Computed values

| formula | space group | case | theory | remark | CBM effective mass [m₀] |
|---|---|---|---|---|---|
| MoWSe<sub>3</sub>Te | Pmn2<sub>1</sub>, No. 31 | nanosheet, 2-layer | PBE+D3(BJ) | doubtful | 0.56 |
| ZrHf<sub>5</sub>Si<sub>2</sub>O<sub>16</sub> | I-4m2, No. 119 | - | PBEsol | - | 1.98 |